Calculations on hexagonal MgTe in P-6m2 with Boltzmann transport at a constant relaxation time (r2SCAN's bands fitted to HSE06's, with spin-orbit coupling) yield a p-type Nv*K* at 600 K and a carrier density of 10²⁰ cm⁻³ of 4.9.